Task: estimate the r2SCAN meta-GGA result for LaYNb in #129.
Answer: imaginary part of the interband dielectric function at 0.5 eV 71, imaginary part of the interband dielectric function at 0.75 eV 53, imaginary part of the interband dielectric function at 1 eV 46, imaginary part of the interband dielectric function at 1.25 eV 38, imaginary part of the interband dielectric function at 1.5 eV 30 and imaginary part of the interband dielectric function at 2 eV 21